Simulation summary

Nb3Mo2 in I4/mmm, start: PBEsol by G0W0 from PBEsol => electron lifetime at 2 eV (G0W0 on PBEsol) 13.8 fs, electron IMFP at 2 eV from PBEsol-based G0W0 7.3 nm, τh at 2 eV (G₀W₀, PBEsol starting point) 4.7 fs, hot-hole inelastic scattering length at 2 eV by G0W0 starting from PBEsol 1.4 nm, electron IMFP at 5 eV from PBEsol-based G0W0 1.1 nm
MnNiAs in Pnma by G0W0 from PBEsol => electron lifetime at 2 eV (G0W0 on PBEsol) 2.0 fs, electron IMFP at 2 eV from PBEsol-based G0W0 0.4 nm, electron IMFP at 5 eV from PBEsol-based G0W0 0.9 nm, τh at 2 eV (G₀W₀, PBEsol starting point) 4.5 fs, hot-hole inelastic scattering length at 2 eV by G0W0 starting from PBEsol 0.4 nm, PBEsol-based G₀W₀ electron inelastic mean free path ratio (majority over minority spin) at 2 eV 8.8
MnFe6Si in Cmmm by G0W0 from PBEsol => electron lifetime at 2 eV (G0W0 on PBEsol) 2.9 fs, electron IMFP at 2 eV from PBEsol-based G0W0 0.7 nm, electron IMFP at 5 eV from PBEsol-based G0W0 0.7 nm, τh at 2 eV (G₀W₀, PBEsol starting point) 3.4 fs, hot-hole inelastic scattering length at 2 eV by G0W0 starting from PBEsol 0.3 nm, PBEsol-based G₀W₀ electron inelastic mean free path ratio (majority over minority spin) at 2 eV 3.9
CoMnTe in F-43m by G0W0 from PBEsol => electron lifetime at 2 eV (G0W0 on PBEsol) 4.3 fs, electron IMFP at 2 eV from PBEsol-based G0W0 1.3 nm, electron IMFP at 5 eV from PBEsol-based G0W0 0.8 nm, τh at 2 eV (G₀W₀, PBEsol starting point) 2.9 fs, hot-hole inelastic scattering length at 2 eV by G0W0 starting from PBEsol 0.6 nm, PBEsol-based G₀W₀ electron inelastic mean free path ratio (majority over minority spin) at 2 eV 7.3
Ti5Re4Al in P4/mmm, start: PBEsol by G0W0 from PBEsol => electron lifetime at 2 eV (G0W0 on PBEsol) 11.5 fs, electron IMFP at 2 eV from PBEsol-based G0W0 2.6 nm, τh at 2 eV (G₀W₀, PBEsol starting point) 4.1 fs, hot-hole inelastic scattering length at 2 eV by G0W0 starting from PBEsol 0.9 nm, electron IMFP at 5 eV from PBEsol-based G0W0 0.62 nm
Ni2Se in Cmcm, start: PBEsol by G0W0 from PBEsol => electron lifetime at 2 eV (G0W0 on PBEsol) 3.3 fs, electron IMFP at 2 eV from PBEsol-based G0W0 1.88 nm, τh at 2 eV (G₀W₀, PBEsol starting point) 1.6 fs, hot-hole inelastic scattering length at 2 eV by G0W0 starting from PBEsol 0.2 nm, electron IMFP at 5 eV from PBEsol-based G0W0 1.1 nm
Au4In3Sn in Pmm2, start: PBEsol by G0W0 from PBEsol => electron lifetime at 2 eV (G0W0 on PBEsol) 14.0 fs, electron IMFP at 2 eV from PBEsol-based G0W0 15.5 nm, τh at 2 eV (G₀W₀, PBEsol starting point) 14.4 fs, hot-hole inelastic scattering length at 2 eV by G0W0 starting from PBEsol 12.0 nm, electron IMFP at 5 eV from PBEsol-based G0W0 2.6 nm
PtCuGa4 in P4/mmm, start: PBEsol by G0W0 from PBEsol => electron lifetime at 2 eV (G0W0 on PBEsol) 13.2 fs, electron IMFP at 2 eV from PBEsol-based G0W0 12.5 nm, τh at 2 eV (G₀W₀, PBEsol starting point) 9.4 fs, hot-hole inelastic scattering length at 2 eV by G0W0 starting from PBEsol 7.5 nm, electron IMFP at 5 eV from PBEsol-based G0W0 3.1 nm